At the r²SCAN+rVV10 level, LuSe3 [Cmcm] shows a theoretical density of 7.70 g/cm^3, a formation energy with respect to competing phases of 33 meV atom⁻¹, an atomisation energy per atom of 4.45 eV per atom and an electronic DOS g(E_F) of 0.17 per eV per atom.
At the r2SCAN meta-GGA level, LiSrSn2 [Cmcm] shows a theoretical density of 5.10 g/cm^3, a formation energy with respect to competing phases of 17 meV atom⁻¹, an atomisation energy per atom of 3.06 eV per atom and an electronic DOS g(E_F) of 0.29 per eV per atom.
At the r2SCAN meta-GGA level, PtGa4 [P4/mmm] shows a theoretical density of 8.27 g/cm^3 and an electronic DOS g(E_F) of 0.313 per eV per atom.
According to r2SCAN meta-GGA, Tl2TiO3 [Cmcm] has a theoretical density of 6.97 g/cm^3, a formation energy with respect to competing phases of -46 meV atom⁻¹ and an atomisation energy per atom of 4.97 eV per atom.
According to DFT (PBEsol), Mo2NH [I4_1/amd] has a theoretical density of 9.29 g/cm^3 and an electronic DOS g(E_F) of 0.46 per eV per atom.
At the r2SCAN meta-GGA level, LaMgSiB3 [P4/mmm] shows a theoretical density of 4.18 g/cm^3, a formation energy with respect to competing phases of 18 meV atom⁻¹, an atomisation energy per atom of 5.38 eV per atom and an electronic DOS g(E_F) of 0.18 per eV per atom.
At the r2SCAN meta-GGA level, CsTaO2(OH)2 [P31m] shows a theoretical density of 6.02 g/cm^3, a formation energy with respect to competing phases of 45 meV atom⁻¹ and an atomisation energy per atom of 5.23 eV per atom.
At the r²SCAN+U level, BaAgCoF6 [R3] (non-spin-polarized) shows a theoretical density of 5.61 g/cm^3.
According to r2SCAN meta-GGA, NaZnAs [P6_3/mmc] has a theoretical density of 4.17 g/cm^3, a formation energy with respect to competing phases of -94 meV atom⁻¹ and an atomisation energy per atom of 2.35 eV per atom.
According to r2SCAN meta-GGA, Zr5Sn3S [P63/mcm] has a theoretical density of 7.38 g/cm^3, a formation energy with respect to competing phases of -69 meV atom⁻¹, an atomisation energy per atom of 5.56 eV per atom and an electronic DOS g(E_F) of 0.40 per eV per atom.
At the r²SCAN+rVV10 level, RbSbBr6 [C2/c] shows a theoretical density of 4.42 g/cm^3, a formation energy with respect to competing phases of -29 meV atom⁻¹ and an atomisation energy per atom of 2.47 eV per atom.
At the r2SCAN meta-GGA level, Ba2GaSbO6 [Fm-3m] shows a theoretical density of 7.13 g/cm^3 and an atomisation energy per atom of 5.07 eV per atom.